DFT results

HISS run on La5GaSe4 [I4/m] finished: density of states within about 0.2 eV of the Fermi energy = 0.324 states/eV per atom
HSE06 run on HfTiCu3 [P4/nmm], (100) surface, 4.8 Å film finished: density of states within about 0.2 eV of the Fermi energy = 0.681 states/eV per atom
HSE12s run on CaPtSn [P-62m] finished: density of states within about 0.2 eV of the Fermi energy = 0.325 states/eV per atom
HSE06 run on orthorhombic SrCuSn2 (001) [Cmcm], slab thickness = 6.8 Å (remark: doubtful) finished: density of states within about 0.2 eV of the Fermi energy = 0.470 states/eV per atom
HISS run on MgTi5 [P-6m2], (11-20) surface, 5.8 Å film finished: density of states within about 0.2 eV of the Fermi energy = 0.583 states/eV per atom
rev-vdW-DF2 run on tetragonal Ca2Pd2Bi [P4/mbm] finished: density of states within about 0.2 eV of the Fermi energy = 0.418 states/eV per atom
HSE12s run on trigonal CaScPt2Ga2 (11-20) [P-3m1], slab thickness = 6.6 Å finished: density of states within about 0.2 eV of the Fermi energy = 0.739 states/eV per atom
WC run on trigonal YbAl2Ge2 (0001) [P-3m1], slab thickness = 20.2 Å (remark: doubtful) finished: density of states within about 0.2 eV of the Fermi energy = 0.970 states/eV per atom
PBEsol run on tetragonal Fe2PdNi (100) [I4/mmm], slab thickness = 5.4 Å finished: density of states within about 0.2 eV of the Fermi energy = 0.947 states/eV per atom, spin polarization P close to the Fermi level = -63.74 %, maximum site-projected spin moment = 3.087 μB
LDA run on tetragonal MgHf4Zr5 (101) [P4/mmm], slab thickness = 9.3 Å finished: density of states within about 0.2 eV of the Fermi energy = 1.485 states/eV per atom
SG4 run on monoclinic Nb10Mo (001) [C2/m], slab thickness = 18.5 Å finished: density of states within about 0.2 eV of the Fermi energy = 1.308 states/eV per atom
PBEsol run on monoclinic PtPdZn4 (100) [C2/m], slab thickness = 8.1 Å finished: density of states within about 0.2 eV of the Fermi energy = 0.311 states/eV per atom
PBEsol run on monoclinic SrV3O8 (110) [C2/m], slab thickness = 14.0 Å finished: density of states within about 0.2 eV of the Fermi energy = 0.295 states/eV per atom, spin polarization P close to the Fermi level = 97.11 %, maximum site-projected spin moment = 0.545 μB
r2SCAN run on Zr3AlN [Cmcm], (110) surface, 6.4 Å film finished: density of states within about 0.2 eV of the Fermi energy = 0.955 states/eV per atom
PBEsol run on monoclinic Au8In (100) [C2/m], slab thickness = 4.3 Å (remark: doubtful) finished: density of states within about 0.2 eV of the Fermi energy = 0.275 states/eV per atom
HSE06 run on BaAgSb, (100)-oriented film, film thickness ~7 Å, plane indexed on the ordered lattice, Au replacing the outermost Ag atoms finished: density of states within about 0.2 eV of the Fermi energy = 0.475 states/eV per atom
PBEsol run on MoRu6, (001)-oriented film, ~12 Å slab cut parallel to {210} of the cubic parent structure, with Co occupying the outermost Ru sites finished: density of states within about 0.2 eV of the Fermi energy = 1.184 states/eV per atom, spin polarization P close to the Fermi level = -14.01 %, maximum site-projected spin moment = 1.385 μB
HSE06 run on PtCuAl, (110)-oriented film, roughly 8 Å in thickness, outermost Cu sites occupied by Ni (remark: doubtful) finished: density of states within about 0.2 eV of the Fermi energy = 0.478 states/eV per atom
LDA run on orthorhombic Ti6CoCu5 (010) [Cmm2], slab thickness = 12.9 Å finished: density of states within about 0.2 eV of the Fermi energy = 0.724 states/eV per atom
PBEsol run on Cu3SbTe4 [Pmn21], (110) surface, 11.1 Å film finished: density of states within about 0.2 eV of the Fermi energy = 0.558 states/eV per atom
r2SCAN+SOC run on Au2Ag2SnBi [I4mm], (100) surface, 6.2 Å film (remark: doubtful) finished: density of states within about 0.2 eV of the Fermi energy = 0.301 states/eV per atom
r2SCAN+SOC run on tetragonal V2Mo (110) [I4/mmm], slab thickness = 8.5 Å finished: density of states within about 0.2 eV of the Fermi energy = 1.040 states/eV per atom
vdW-DF2 run on tetragonal Hf5Co4Pd [P4/mmm] finished: density of states within about 0.2 eV of the Fermi energy = 0.924 states/eV per atom, spin polarization P close to the Fermi level = 1.48 %, maximum site-projected spin moment = 0.866 μB
WC run on NiAs-type TiSe (11-20) [P6_3/mmc], slab thickness = 8.4 Å finished: density of states within about 0.2 eV of the Fermi energy = 0.891 states/eV per atom
PBEsol run on monoclinic Ti3V2N4 [C2/m] finished: density of states within about 0.2 eV of the Fermi energy = 0.319 states/eV per atom
HSE06 run on monoclinic Y2Fe2CSn2 (010) [C2/m], slab thickness = 8.1 Å finished: density of states within about 0.2 eV of the Fermi energy = 0.360 states/eV per atom, spin polarization P close to the Fermi level = 29.76 %, maximum site-projected spin moment = 2.305 μB
SOGGA run on tetragonal Zr5C2N3 (110) [I4/mmm], slab thickness = 9.2 Å finished: density of states within about 0.2 eV of the Fermi energy = 0.216 states/eV per atom
SCAN+rVV10 run on ZrAu [P4/mmm] finished: density of states within about 0.2 eV of the Fermi energy = 0.998 states/eV per atom, average electron speed at the Fermi level = 5.490 10⁵ m/s
PBEsol+D3(BJ) run on Cu3Ge [P63/mmc], (0001) surface, 12.5 Å film finished: density of states within about 0.2 eV of the Fermi energy = 0.299 states/eV per atom
PBEsol run on Hg2NbF6 [P-31m], (10-10) surface, 17.3 Å film finished: density of states within about 0.2 eV of the Fermi energy = 0.119 states/eV per atom
v2-sregTM run on tetragonal CaLa4N4 (100) [I4/m], slab thickness = 8.2 Å finished: density of states within about 0.2 eV of the Fermi energy = 0.425 states/eV per atom
LDA run on hexagonal YAlSi (10-10) [P-62m], slab thickness = 18.1 Å finished: density of states within about 0.2 eV of the Fermi energy = 0.518 states/eV per atom